Calculated properties

| Formula | Symmetry | Method | ρ [g/cm3] | Decomposition energy ΔEd (compound minus competing phases) [meV atom⁻¹] | E_coh [eV per atom] |
|---|---|---|---|---|---|
| BaHgO2 | R-3m | r2SCAN+rVV10 | 6.57 | -127 | 3.96 |